With HSE06 on r2SCAN geometries, we obtain for an In atom (bonded to 6 O; 3.83 Å from the defect) at an O vacancy (charge 0; the missing O was bonded to 1 In and 2 Ga; nearest metals Ga at 1.7 Å, In at 2.0 Å, Ga at 2.1 Å, Ga at 3.0 Å and Zn at 3.3 Å) in a-InGaZnO4 (cooling rate 270 K/ps) (remark: such values missed their lab check, which had only other elements; a learned potential made the glass) a quadrupole coupling C_Q of ¹¹⁵In of -243 MHz.